- alpha-LiMgP: r²SCAN V/N 17.9 Å³ per atom
- SiTcV₂ (P4₁22, tetragonal): r²SCAN net magnetization 0.00 Bohr magnetons per atom